MgZnSe₂ (P4̄m2, #115), Ni substitutional on Mg (NiMg), ordered phase of the alloy | r2SCAN+rVV10 | unpaired electrons (charge +1) 3 | unpaired electrons (charge 0) 2 | unpaired electrons (charge -1) 1 | local moment on the Ni atom (charge +1, in its PAW sphere) 1.51 μB | local moment on the Ni atom (charge 0, in its PAW sphere) 1.46 μB | local moment on the Ni atom (charge -1, in its PAW sphere) 0.91 μB
Al₈SbAs₇ (F4̄3m, #216), W substitutional on Al (WAl), site 16e of an ordered alloy, neighbours 3×As and 1×Sb, ⟨d⟩ = 2.49 Å | r2SCAN meta-GGA (remark: the spin is unsure) | unpaired electrons (charge +1) 2 | unpaired electrons (charge 0) 3 | local moment on the W atom (charge +1, in its PAW sphere) 1.65 μB | local moment on the W atom (charge 0, in its PAW sphere) 2.17 μB
Zn₂SnO₄ (zinc orthostannate) (P4₁22, #91), Al substitutional on Sn (AlSn) | r2SCAN meta-GGA | unpaired electrons (charge +1) 0.0 | unpaired electrons (charge 0) 1 | unpaired electrons (charge -1) 0.0 | local moment on the Al atom (charge 0, in its PAW sphere) 0.00 μB
Ga₇AlAs₈ (F4̄3m, #216), C substitutional on Ga (CGa), ordered alloy, Wyckoff position 4a, coordinated by 4 As at an average distance of 2.46 Å | r2SCAN meta-GGA | unpaired electrons (charge +1) 0.0 | unpaired electrons (charge 0) 1 | unpaired electrons (charge -1) 0.0 | local moment on the C atom (charge 0, in its PAW sphere) 0.12 μB
HfZrO₄ (HZO) (P1̄, #2), Ag substitutional on Hf (AgHf), ordered phase of the alloy | r2SCAN meta-GGA (remark: the spin is unsure) | unpaired electrons (charge +1) 0.0 | unpaired electrons (charge -1) 0.0 | unpaired electrons (charge -2) 1 | unpaired electrons (charge -3) 0.0 | local moment on the Ag atom (charge -2, in its PAW sphere) 0.47 μB
Ga₃AlP₄ (P4̄3m, #215), Rh substitutional on Ga (RhGa), ordered phase of the alloy | r2SCAN meta-GGA (remark: the spin is unsure; a lower state may be missing) | unpaired electrons (charge +1) 1 | local moment on the Rh atom (charge +1, in its PAW sphere) 0.37 μB
PbZrO₃ (PZO) (Pbam, #55), Ta substitutional on Zr (TaZr) | r2SCAN meta-GGA (remark: a lower state may be missing; the spin is unsure) | unpaired electrons (charge -4) 1
GaAl3P4 (P-43m), Ta on Ga's site, an ordered alloy | r2SCAN meta-GGA (remark: the spin is unsure) | unpaired electrons (charge +2) 0.0 | unpaired electrons (charge +1) 1 | unpaired electrons (charge 0) 2 | local moment on the Ta atom (charge +1, in its PAW sphere) 0.62 μB | local moment on the Ta atom (charge 0, in its PAW sphere) 1.16 μB
zinc-blende ZnS (F-43m), Pb on Zn's site | r2SCAN meta-GGA | unpaired electrons (charge +2) 0.0 | unpaired electrons (charge +1) 1 | unpaired electrons (charge 0) 0.0 | local moment on the Pb atom (charge +1, in its PAW sphere) 0.13 μB
rhombohedral LaAlO3 (R-3c), W on Al's site | r2SCAN meta-GGA (remark: the spin is unsure) | unpaired electrons (charge +3) 0.0 | unpaired electrons (charge +2) 1 | unpaired electrons (charge +1) 2 | unpaired electrons (charge 0) 3 | unpaired electrons (charge -1) 2 | local moment on the W atom (charge +2, in its PAW sphere) 0.75 μB
Si2CN4 (Aea2), interstitial Mo | r2SCAN meta-GGA (remark: the spin is unsure; a lower state may be missing) | unpaired electrons (charge -3) 1 | unpaired electrons (charge -4) 2 | local moment on the Mo atom (charge +3, in its PAW sphere) 2.58 μB | local moment on the Mo atom (charge +1, in its PAW sphere) 0.77 μB | local moment on the Mo atom (charge -1, in its PAW sphere) 0.87 μB | local moment on the Mo atom (charge -2, in its PAW sphere) 1.59 μB
cubic BAs (F-43m), Ba on B's site | r2SCAN meta-GGA | unpaired electrons (charge +1) 0.0 | unpaired electrons (charge 0) 1 | unpaired electrons (charge -1) 0.0 | local moment on the Ba atom (charge 0, in its PAW sphere) 0.02 μB
InAl3As4 (P-43m), Sn on As's site, an ordered alloy | r2SCAN meta-GGA (remark: the spin is unsure) | unpaired electrons (charge 0) 1 | unpaired electrons (charge -1) 0.0
zinc-blende InSb (F-43m), Pd on In's site | r2SCAN+rVV10 (remark: the spin is unsure) | unpaired electrons (charge 0) 1 | local moment on the Pd atom (charge 0, in its PAW sphere) 0.23 μB
B-tantala, B substitutional on O (BO), 8f Wyckoff site, 2 Ta neighbours, mean distance 1.92 Å | r2SCAN meta-GGA (remark: the spin is unsure) | unpaired electrons (charge +5) 0.0 | unpaired electrons (charge +3) 0.0 | unpaired electrons (charge 0) 1 | unpaired electrons (charge -2) 1 | unpaired electrons (charge -3) 0.0 | local moment on the B atom (charge -2, in its PAW sphere) 0.01 μB
ferroelectric LiTaO3 (R3c), Nb on Li's site | r2SCAN meta-GGA (remark: the spin is unsure) | unpaired electrons (charge +4) 0.0 | unpaired electrons (charge +3) 1 | unpaired electrons (charge -1) 1 | unpaired electrons (charge -2) 0.0 | local moment on the Nb atom (charge +3, in its PAW sphere) 0.67 μB | local moment on the Nb atom (charge -1, in its PAW sphere) 0.57 μB
zincblende boron nitride, Mn substitutional on B (MnB) | r2SCAN meta-GGA | unpaired electrons (charge +2) 2 | unpaired electrons (charge -1) 5 | local moment on the Mn atom (charge +2, in its PAW sphere) 1.97 μB | local moment on the Mn atom (charge -1, in its PAW sphere) 4.00 μB
rhombohedral BTO, Ir substitutional on Ba (IrBa) | r2SCAN meta-GGA (remark: the spin is unsure) | unpaired electrons (charge +5) 0.0 | unpaired electrons (charge +4) 1 | unpaired electrons (charge +3) 0.0 | unpaired electrons (charge +1) 0.0 | unpaired electrons (charge -1) 0.0 | local moment on the Ir atom (charge +4, in its PAW sphere) 0.44 μB
Al₂SbAs (P4̄m2, #115), B substitutional on As (BAs), ordered phase of the alloy | r2SCAN+rVV10 | unpaired electrons (charge 0) 0.0 | unpaired electrons (charge -1) 1 | unpaired electrons (charge -2) 0.0
cubic lanthana (Ia3̄, #206), interstitial K atom (Kᵢ) | r2SCAN meta-GGA (remark: a lower state may be missing) | unpaired electrons (charge +1) 0.0 | unpaired electrons (charge 0) 1
bromellite (beryllia), Ag substitutional on Be | r2SCAN meta-GGA (remark: the spin is unsure) | unpaired electrons (charge +2) 1 | unpaired electrons (charge +1) 0.0 | unpaired electrons (charge 0) 1 | unpaired electrons (charge -1) 0.0 | unpaired electrons (charge -3) 0.0 | local moment on the Ag atom (charge +2, in its PAW sphere) 0.21 μB
galena (PbS) (Fm-3m), Rh on Pb's site | r2SCAN+rVV10 (remark: the spin is unsure) | unpaired electrons (charge +1) 0.0 | unpaired electrons (charge 0) 1 | unpaired electrons (charge -2) 1 | unpaired electrons (charge -3) 0.0 | local moment on the Rh atom (charge 0, in its PAW sphere) 0.76 μB | local moment on the Rh atom (charge -2, in its PAW sphere) 0.70 μB
sphalerite-type cadmium telluride, interstitial B atom (Bᵢ) | r2SCAN+rVV10 (remark: the spin is unsure; a lower state may be missing) | unpaired electrons (charge +3) 0.0 | unpaired electrons (charge +1) 0.0 | unpaired electrons (charge 0) 1 | unpaired electrons (charge -1) 0.0 | local moment on the B atom (charge 0, in its PAW sphere) 0.14 μB
InAl₃P₄ (P4̄3m, #215), Ge substitutional on Al (GeAl), ordered phase of the alloy | r2SCAN meta-GGA | unpaired electrons (charge +1) 0.0 | unpaired electrons (charge 0) 1